Computed values

When a Pb3Sn2Se5(001) slab (space group Immm) (film 10.7 angstroms in thickness) is calculated with r2SCAN+rVV10, the E_surf is 0.60 J/m².
We ran r2SCAN+rVV10 on an ordered PbS0.25Se0.75(100) slab (space group P21/m) (film 8.6 angstroms in thickness) and found that its E_surf is 0.42 J/m².
We ran DFT-PBEsol on Ni at the Pd position (site 1 of 7) in Pd13Au3 (space group Amm2) (1/26 substitution) (remark: doubtful) and found that its degree of spin polarisation around EF is -17.38 % and its total magnetization of the cell is 6.926 Bohr magnetons.
When a neutral N vacancy (site 6 of 8) in InAl3N4 (space group Pm) (32-atom cell, from the pure elements) is calculated with DFT (LDA) (remark: doubtful: it includes the strain energy of another functional's geometry), the formation energy is 5.15 eV.
We ran HSEsol on the (010) surface of KHO (space group P21/c) (9.8 Å film) and found that its electron affinity (EA) is 0.74 eV.
We ran DFT-PBEsol on a neutral La vacancy defect in SrCa2LaRu (space group P4/mmm) (calculated in a cell of 30 atoms) and found that its density of electronic states g(E) within roughly 0.4 eV on either side of the Fermi level is 0.878 states/eV per atom.
We ran DFT-r2SCAN on a neutral N vacancy (next to 4 Ti and 2 Zr) in CrTi2ZrN4 (space group P4/mmm) (32-atom cell) (remark: doubtful) and found that its total magnetization of the cell is 12.09 Bohr magnetons.
We ran OFR2 on a neutral Au vacancy defect in V6IrAu (space group Pm-3) (32-atom host supercell, chemical potentials taken from the elemental phases) (remark: doubtful: it includes the strain energy of another functional's geometry) and found that its formation energy is 3.65 eV.
We ran HISS on a Zr6N2O(001) slab (space group Pnnm) (film 14.6 angstroms in thickness) (remark: doubtful: it includes the strain energy of another functional's geometry) and found that its E_surf is 2.35 J/m².
When a neutral Ti vacancy (next to 1 Sn and 11 Ti) in Ti8Sn (space group I4/mmm) (27-atom cell) is calculated with DFT-r2SCAN, the mean outward displacement of first-shell atoms from the defect site is 0.028 Å and the greatest distance moved by any host atom is 0.104 Å.
We ran r2SCAN+rVV10 on Ru substituting for Co in CoPd2Al3 (space group P4/mmm) (1 in 4) and found that its density of electronic states g(E) within roughly 0.4 eV on either side of the Fermi level is 0.327 states/eV per atom, its degree of spin polarisation around EF is 3.99 % and its largest local spin magnetic moment μ_spin is 0.885 Bohr magnetons.
When a neutral C vacancy (next to 6 Hf) in Hf4MoC3N2 (space group R-3m) (30-atom cell) is calculated with DFT-r2SCAN, the mean outward displacement of first-shell atoms from the defect site is 0.089 Å and the greatest distance moved by any host atom is 0.093 Å.
We ran DFT-r2SCAN on neutral Rh on the Au site (site 2 of 2) in YRhAu2 (space group I-4m2) (32-atom host supercell, chemical potentials taken from the elemental phases) and found that its formation energy is 0.79 eV.
We ran vdW-DF-C09 on In2GaP2Sb (space group Imm2) and found that its theoretical smallest direct gap is 0.304 eV.
We ran DFT-PBEsol on Pd at the Ca position in K2NiF4-type Ca2SiO4 (10% Pd substitution) and found that its total magnetization of the cell is 1.999 Bohr magnetons and its largest local spin magnetic moment μ_spin is 1.207 Bohr magnetons.
When Li substituting for Ag in AgAsO3 (space group R-3) (1 in 8) is calculated with SevenNet-0 (machine-learned potential), the substitutional energy is -3.24 eV.